A Ga atom (bonded to 4 O; 3.73 Å from the defect) at an O vacancy with one H 3.7 Å away (charge -1; as H on metal; the missing O was bonded to 2 Ga and 1 Zn; the metals nearest to the vacant site are Zn at 1.4 Å, In at 1.9 Å, Zn at 2.3 Å, Ga at 3.0 Å and Zn at 3.3 Å) in In-Ga-Zn oxide (amorphous, 1:1:2 metal atomic ratio) was studied in LAK on r2SCAN geometries (remark: such values missed their lab check; a learned potential made the glass; metals trap two of the electrons, and in HSE06 such forms are almost never as stable as charge +1), where its quadrupole coupling C_Q of ⁷¹Ga equals -10.8 MHz.
Within LAK on r2SCAN geometries, a Ga atom (bonded to 4 O; 3.88 Å from the defect) at interstitial H (charge -1; as a hydroxyl; nearest metals Ga at 2.4 Å, Ga at 2.5 Å, Ga at 2.7 Å, Ga at 2.9 Å and Ga at 3.2 Å) in amorphous Ga₂O₃ (remark: such values missed their lab check; a learned potential made the glass; metals trap two of the electrons; includes a lasting rearrangement of the glass) is found to have a quadrupole coupling C_Q of ⁷¹Ga of 15.5 MHz.
Within HSE06 on r2SCAN geometries, a Ga atom (bonded to 4 O; 3.49 Å from the defect) at an O vacancy holding one H (charge -1; as H on metal; the missing O was bonded to 1 In and 2 Ga; nearest metals In at 1.8 Å, Ga at 1.8 Å, Ga at 2.4 Å, Ga at 3.2 Å and Ga at 3.3 Å) in amorphous In-Ga-Zn oxide (In:Ga:Zn = 1:4:1) (remark: such values missed their lab check; a learned potential made the glass; metals trap two of the electrons, and in HSE06 such forms are almost never as stable as charge +1) is found to have a quadrupole coupling C_Q of ⁷¹Ga of 15.0 MHz.
A Ga atom (bonded to 5 O; 3.91 Å from the defect) at interstitial H (charge -1; as H on metal; nearest metals In at 1.8 Å, Ga at 1.9 Å, In at 2.5 Å, Zn at 2.6 Å and In at 3.2 Å) in amorphous In-Ga-Zn oxide (In:Ga:Zn = 2:3:1) was studied in HSE06 on r2SCAN geometries (remark: such values missed their lab check; a learned potential made the glass; usually not the lowest form at this charge), where its quadrupole coupling C_Q of ⁷¹Ga equals -15.3 MHz.
A Ga atom (bonded to 4 O; 3.46 Å from the defect) at an O vacancy with one H 3.9 Å away (charge -1; as H on metal; the missing O was bonded to 2 In and 1 Ga; the metals nearest to the vacant site are In at 1.6 Å, In at 2.0 Å, In at 2.9 Å, In at 3.5 Å and Ga at 3.5 Å) in low-density a-InGaZnO₄ (ρ = 5.24 g/cm³) was studied in r2SCAN meta-GGA (remark: such values missed their lab check; a learned potential made the glass; metals trap two of the electrons, and in HSE06 such forms are almost never as stable as charge +1), where its quadrupole coupling C_Q of ⁷¹Ga equals 16.1 MHz and its field-gradient asymmetry η equals 0.61.
A Ga atom (bonded to 4 O; 2.50 Å from the defect) at interstitial H (charge -1; as a hydroxyl; nearest metals Ga at 2.5 Å, Ga at 2.6 Å, In at 2.9 Å, In at 3.1 Å and Ga at 3.3 Å) in amorphous In-Ga-O with In:Ga = 1:2 was studied in LAK on r2SCAN geometries (remark: such values missed their lab check; a learned potential made the glass; it may ionize in a larger cell; metals trap two of the electrons, and in HSE06 such forms are almost never as stable as charge +1), where its quadrupole coupling C_Q of ⁷¹Ga equals 19.7 MHz.
A Ga atom (bonded to 5 O at 1.89 to 2.01 Å) in amorphous In-Ga-O with In:Ga = 1:5 (defect-free, quenched sample 3) was studied in LAK on r2SCAN geometries (remark: such values missed their lab check; a learned potential made the glass), where its quadrupole coupling C_Q of ⁷¹Ga equals 17.4 MHz.
Within LAK on r2SCAN geometries, a Ga atom (bonded to 4 O at 1.82 to 1.94 Å) in amorphous In-Ga oxide (In:Ga = 3:1) (defect-free, quenched sample 8) (remark: such values missed their lab check; a learned potential made the glass) is found to have a quadrupole coupling C_Q of ⁷¹Ga of 17.6 MHz.
Within LAK on r2SCAN geometries, a Ga atom (bonded to 5 O at 1.84 to 2.00 Å) in amorphous Ga-Zn-O with Ga:Zn = 2:1 (defect-free, quenched sample 4) (remark: such values missed their lab check; a learned potential made the glass) is found to have a quadrupole coupling C_Q of ⁷¹Ga of 4.8 MHz.
Within r2SCAN meta-GGA, a Ga atom (bonded to 4 O; 3.20 Å from the defect) at interstitial H (charge +1; as a hydroxyl; nearest metals Ga at 2.4 Å, Zn at 2.4 Å, Zn at 2.5 Å, Ga at 2.6 Å and Zn at 2.7 Å) in amorphous Ga-Zn-O with Ga:Zn = 1:5 (remark: such values missed their lab check; a learned potential made the glass) is found to have a quadrupole coupling C_Q of ⁷¹Ga of -14.3 MHz and a field-gradient asymmetry η of 0.43.
A Ga atom (bonded to 5 O; 3.73 Å from the defect) at an O vacancy (charge 0; the missing O was bonded to 1 In and 2 Ga; nearest metals Ga at 1.6 Å, Ga at 1.8 Å, In at 2.5 Å, Ga at 3.0 Å and Zn at 3.2 Å) in In-Ga-Zn oxide (amorphous, 1:3:2 metal atomic ratio) was studied in HSE06 on r2SCAN geometries (remark: such values missed their lab check; a learned potential made the glass), where its quadrupole coupling C_Q of ⁷¹Ga equals 6.5 MHz.
A Ga atom (bonded to 4 O; 3.78 Å from the defect) at an O vacancy with one H 2.2 Å away (charge -1; as H on metal; the missing O was bonded to 2 Ga and 2 Zn; the metals nearest to the vacant site are Ga at 1.4 Å, Ga at 1.6 Å, Zn at 2.1 Å, Zn at 2.6 Å and Zn at 2.7 Å) in amorphous Ga-Zn oxide (Ga:Zn = 1:1) was studied in HSE06 on r2SCAN geometries (remark: such values missed their lab check; a learned potential made the glass; metals trap two of the electrons), where its quadrupole coupling C_Q of ⁷¹Ga equals 14.2 MHz.
Within HSE06 on r2SCAN geometries, a Ga atom (neighbours O at 1.82, 1.86, 1.86 and 1.90 Å; nearest metal Ga at 2.90 Å; 3.57 Å from the defect) at interstitial H (charge +1; as a hydroxyl; nearest metals In at 2.5 Å, Ga at 2.6 Å, In at 2.6 Å, Ga at 2.8 Å and In at 2.8 Å) in amorphous In-Ga oxide (In:Ga = 2:1) (remark: such values missed their lab check; a learned potential made the glass) is found to have a quadrupole coupling C_Q of ⁷¹Ga of 17.4 MHz and a field-gradient asymmetry η of 0.86.
Within r2SCAN with semicore states, a Ga atom (bonded to 4 O at 1.80 to 1.92 Å) in amorphous Ga-Zn-O with Ga:Zn = 1:2 (defect-free, quenched sample 3) (remark: such values missed their lab check; a learned potential made the glass) is found to have a quadrupole coupling C_Q of ⁷¹Ga of 20.2 MHz.
Within r2SCAN with semicore states, a Ga atom (bonded to 4 O at 1.79 to 1.93 Å) in amorphous In-Ga-Zn oxide (In:Ga:Zn = 3:2:1) (defect-free, quenched sample 4) (remark: such values missed their lab check; a learned potential made the glass) is found to have a quadrupole coupling C_Q of ⁷¹Ga of 23.8 MHz.
A Ga atom (bonded to 4 O at 1.80 to 1.89 Å) in amorphous In-Ga-Zn oxide (In:Ga:Zn = 1:3:6) (defect-free, quenched sample 7) was studied in r2SCAN with semicore states (remark: such values missed their lab check; a learned potential made the glass), where its quadrupole coupling C_Q of ⁷¹Ga equals 19.9 MHz.
Within r2SCAN meta-GGA, a Ga atom (bonded to 5 O; to 4 O without the defect; 3.79 Å from the defect) at an O vacancy with one H 3.3 Å away (charge -1; as H on metal; the missing O was bonded to 1 In and 2 Ga; the metals nearest to the vacant site are In at 1.5 Å, Ga at 1.7 Å, Ga at 2.7 Å, Ga at 3.5 Å and In at 3.7 Å) in amorphous In-Ga-O with In:Ga = 1:1 (remark: such values missed their lab check; a learned potential made the glass; metals trap two of the electrons, and in HSE06 such forms are almost never as stable as charge +1) is found to have a quadrupole coupling C_Q of ⁷¹Ga of -10.0 MHz and a field-gradient asymmetry η of 0.19.
Within LAK on r2SCAN geometries, a Ga atom (bonded to 4 O; 3.19 Å from the defect) at interstitial H (charge -1; as H on metal; nearest metals In at 1.8 Å, In at 2.0 Å, Ga at 3.2 Å, Zn at 3.3 Å and Ga at 3.5 Å) in In-Ga-Zn oxide (amorphous, 3:1:1 metal atomic ratio) (remark: such values missed their lab check; a learned potential made the glass; usually not the lowest form at this charge) is found to have a quadrupole coupling C_Q of ⁷¹Ga of 15.7 MHz.
A Ga atom (bonded to 6 O at 1.97 to 2.20 Å) in amorphous Ga-Zn oxide (Ga:Zn = 5:1) (defect-free, quenched sample 3) was studied in LAK on r2SCAN geometries (remark: such values missed their lab check; a learned potential made the glass), where its quadrupole coupling C_Q of ⁷¹Ga equals -8.1 MHz.